Calculated properties

Formula & Space group & Case & Method & Remark & ε(0) & experimental value \\
\hline
Al4NP2As & Pmm2 & +1% uniaxial strain along [001] & r2SCAN meta-GGA & doubtful & 11 & - \\
barium gallate (BaGa$_{2}$O$_{4}$) & P2$_{1}$ & - & r2SCAN meta-GGA & - & 11 & - \\
HP-Bi2O3 & P31c & - & r2SCAN meta-GGA & - & 39 & Bi2O3 (P21/c): static permittivity 18.2 (298 K, at 2 MHz) \\
Hg4AsP7 & P1 & - & GGA-PBEsol & doubtful & 17 & - \\
Na$_{2}$GeMoN$_{4}$ & I$\bar{4}$ & -1.6% [001] uniaxial strain & GGA-PBEsol & - & 13 & - \\
Ga$_{3}$AlP$_{2}$As$_{2}$ & R3m & biaxial ε$_{∥}$ = +1%, (11$\bar{2}$0) plane & r2SCAN meta-GGA & - & 12 & - \\
potassium indium oxide KInO$_{2}$ & P6$_{3}$/mmc & biaxial ε$_{∥}$ = +1%, (11$\bar{2}$0) plane & r2SCAN+D4 & - & 10 & - \\
Y2TeSeF2 & C2/m & +1% biaxial strain in the (010) plane & GGA-PBEsol & doubtful & 21 & - \\
cesium sodium indium hydride Cs$_{2}$NaInH$_{6}$ & Fm$\bar{3}$m & at 4.5 GPa & GGA-PBEsol & - & 9 & - \\
aluminum gallium arsenide Al$_{2}$GaAs$_{3}$ & R3 & in the unit cell of Al$_{2}$GaP$_{3}$ & r2SCAN meta-GGA & - & 10 & - \\
Hf$_{2}$TiGeC$_{4}$ & P3m1 & - & GGA-PBEsol & doubtful & 21 & - \\
Na$_{2}$CdGeTe$_{2}$Se$_{2}$ & C2 & - & GGA-PBEsol & doubtful & 15 & - \\